First-principles data

Compound; Symmetry; Case; Method; Remark; Result
6-atom Zn cluster adsorbed on Si(111) whose top Si atoms each carry one CH₃; -; lowest-energy 2D structure, lying flat; r2SCAN+rVV10; -; "shortest intracluster Zn–Zn distance 2.56 Å; distance to the nearest surface H atom 2.92 Å; net Bader charge of the cluster 0.07 e; cluster net spin magnetic moment from Hirshfeld analysis 0.0 μB; metal–support adhesion energy of the whole cluster, with the free cluster held in its adsorbed shape (positive if bound) 0.85 eV"
wurtzite AlN; P6₃mc; antimony on the aluminum site, net charge +2 e; HSE06 (partly with r2SCAN force constants) + T-matrix; "not checked against measurements; the defect's scattering is probably a little low; a charged defect's resonance can depend on the cell's size"; lowest phonon resonance frequency (sharp or broad resonance) in the scattering phase shifts 4.4 THz
NH₃* + Cl* → NH₂* + HCl* on Mo(321) (7.2 Cl/nm² precoverage); -; surface cell area 1.11 nm²; r2SCAN+rVV10//rev-vdW-DF2; not checked against measurements; reaction energy with each species adsorbed separately 1.46 eV
α-cristobalite SiO₂(101) slab bearing 4.9 single silanols (≡Si-OH) per square nanometer of surface; -; band of the O-H stretch of hydrogen-bonded OH bonded to Hf and Si (one mode per cell) at the reacting site after the step O-H* + HfBr4 → O-HfBr3* + HBr, cell area 1.6 nm²; rev-vdW-DF2; "not checked against measurements; the product may have lower forms"; infrared intensity per cell for polarization perpendicular to the surface 0.7 km/mol
Si vacancy with added H near the interface of HfSiO₄ on Si(001); -; d = 3.1 Å into Si, interface 1: upper Si(001)/HfSiO₄; r²SCAN; "one site in one model; includes a wider rearrangement of the stack; the defect moves or rebonds away from this site; not checked against measurements"; E(products) − E(reactants) for passivation by atom exchange with molecular H₂, with ε_F at silicon midgap 0.32 eV
reaction Al(CH3CH(CH2)CH3)2(N(CH3)2)* → Al(CH3CH(CH2)CH3)2* + N(CH3)2* on Al-terminated D023-ZrAl3(110); -; -; harmonic transition-state theory on RPBE//rev-vdW-DF2; -; "log₁₀ of the forward rate constant k_f (s⁻¹) at 200 °C 7.9; log₁₀ of the forward rate constant k_f (s⁻¹) at 300 °C 8.7; log₁₀ of the forward rate constant k_f (s⁻¹) at 400 °C 9.4; log10 of the reverse rate coefficient in s⁻¹ per surface site at 300 °C, for unit coverages of the reacting species 4.4; log10 of the reactive uptake coefficient per gas-surface collision at T = 300 °C -7.9"
Ba-deficient perovskite BaZrO₃ with 1 Ba-site vacancy and 2 Ba-site Gd per 8 f.u.; -; lowest-energy atomic arrangement found, Pmm2 after optimization at zero stress; r2SCAN+rVV10; not checked against measurements; max. O displacement from ideal site 0.63 Å
Ir; Fm-3m; C-F pair (interstitial C and F off-centre on a vacant Ir site), 108-site supercell, 1.36 Å apart, sharing 4 host neighbours, C beside 4 Ir, F beside 12 Ir; r²SCAN; -; "excess relaxation volume of the pair over the two separated defects combined -3.4 Å³; largest displacement among the host lattice atoms 0.06 Å; Bader charge on C 0.18 e; nearest C–Ir separation 2.06 Å; Bader charge on F -0.73 e; nearest F–Ir separation 2.65 Å"
a-GaZnO (Ga:Zn = 5:1); -; "H atom (of a hydroxyl; nearest O at 0.989 and 1.75 Å; its O has Ga at 1.88 Å (which has 5 O), Ga at 2.07 Å (5 O)) at interstitial H (charge -1; as a hydroxyl; nearest metals Ga at 2.3 Å, Ga at 2.6 Å, Ga at 2.7 Å, Zn at 3.0 Å and Ga at 3.2 Å)"; HSE06 on r2SCAN geometries; "such values missed their lab check, which had only other elements; a learned potential made the glass; metals trap two of the electrons; includes a lasting rearrangement of the glass"; "NQCC C_Q for ²H 0.227 MHz; asymmetry parameter η of the electric field gradient tensor 0.03"
gaseous Zn(CH2Ph)Cl; -; name: (benzyl)chlorozinc; binary-encounter-Bethe (BEB) theory on Hartree-Fock orbitals with an ωB97M-V threshold; this method missed its lab check; maximum total ionisation cross section by electron impact 20.4 Å²
electron-impact appearance of py⁺ from gaseous Mo(CO)₄(py), with neutral Mo(CO)₄ and 2 e⁻ as co-products; -; py: pyridine; B2GP-PLYP-D3(BJ)//ωB97X-D3(BJ); not checked against measurements; thermochemical threshold at 0 K 10.76 eV
the reaction MoOCl4* → MoCl4* + O* on Si-terminated Mo3Si(110) precovered with 7.4 Cl per nm²; -; 1.35 nm² cell; harmonic transition-state theory on optB88-vdW//rev-vdW-DF2; "the same calculation in rev-vdW-DF2 missed its lab check on clean surfaces' barriers; the layer rearranges into a higher form than its reference, and a lower one may exist; any barrier to entering the layer is left out; may be too fast, as any rise to the separated fragments isn't counted"; log10(s_r) at 300 °C, with s_r the reactive sticking coefficient without blocking by the layer -8.4